{"compound": "Mo(110) (clean surface)", "system": "surface Mo atom (bonded to 10 Mo, and to 2 N of the adsorbate; level with the adsorbate-free surface's top heavy atom; one of 2 alike) beside intact adsorbed N2, surface coverage 0.89 nm⁻²", "method": "r2SCAN on r2SCAN+rVV10 geometries", "ground-state QTAIM charge of Mo [e]": 0.32, "Bader charge on core-ionised Mo, counting the hole's positive charge [e]": -0.11}
{"compound": "neutral F atom interacting with a neutral Ti atom in vacuum", "system": "head-on approach along the lowest potential curve found, at the stated c.m. energy", "method": "scalar-relativistic CCSD(T)", "remark": "not checked against measurements", "distance of closest approach at 1 eV [Å]": 1.303, "distance of closest approach at 3 eV [Å]": 1.260, "distance of closest approach at 10 eV [Å]": 1.154, "distance of closest approach at 30 eV [Å]": 0.986, "distance of closest approach at 100 eV [Å]": 0.756, "distance of closest approach at 300 eV [Å]": 0.570}
{"compound": "an isolated pair of neutral Li and Tc atoms", "system": "lowest electronic state found, relative to the separate atoms", "method": "scalar-relativistic PBE0", "remark": "not checked against measurements", "E_int at R = 1.4 Å [eV]": 4.231, "E_int at R = 1.5 Å [eV]": 2.721, "E_int at R = 1.6 Å [eV]": 1.713, "E_int at R = 1.8 Å [eV]": 0.592, "E_int at R = 2 Å [eV]": -0.387, "E_int at R = 2.2 Å [eV]": -0.910}
{"compound": "dissociation of adsorbed PO into adsorbed O and P on Rh(111)", "method": "RPBE//rev-vdW-DF2", "remark": "not checked against measurements", "ΔrE for separately adsorbed species [eV]": 0.50}
{"compound": "an isolated pair of neutral Na and V atoms", "system": "lowest electronic state found, relative to the separate atoms", "method": "scalar-relativistic Hartree-Fock", "remark": "not checked against measurements", "E_int at R = 1.6 Å [eV]": 6.229, "E_int at R = 1.8 Å [eV]": 3.737, "E_int at R = 2 Å [eV]": 2.326, "E_int at R = 2.2 Å [eV]": 1.458, "E_int at R = 2.4 Å [eV]": 0.940, "E_int at R = 2.6 Å [eV]": 0.630}
{"compound": "the gas-phase dissociation SiHFCl2⁺ → SiFCl2⁺ + H", "method": "ωB97M-V//ωB97X-D3(BJ)", "remark": "not checked against measurements", "dissociation energy at 0 K [eV]": 0.54}
{"compound": "rutile-phase TiO2 containing 1 Al in place of Ti and 1 F in place of O per 8 formula units", "system": "most stable configuration found, (101)-oriented film pseudomorphic on SnO2, P1 symmetry, axes of the ideal rutile cell", "method": "DFT-LDA", "remark": "not checked against measurements; for one orientation of the dopants; undoped rutile TiO2 comes out much too soft; includes local shifts around the defects", "mean Ti polar displacement ⟨ua⟩ [Å]": 0.095, "mean polar displacement Δ_Ti along b [Å]": 0.011, "site-averaged Ti polar displacement δc [Å]": 0.103}
{"compound": "a 3-atom Ru cluster on bare monoclinic HfO2(-111)", "system": "lowest heaped or upright form", "method": "r2SCAN+rVV10", "shortest Ru-Ru bond length in the cluster [Å]": 2.34, "minimum distance to surface O atoms [Å]": 2.14, "cluster charge by Bader (QTAIM) partitioning [e]": 0.20, "net spin magnetisation of the cluster by Hirshfeld partitioning [μ_B]": 5.8, "E_adh (vs. isolated cluster at its as-adsorbed geometry, positive if bound) [eV]": 4.66}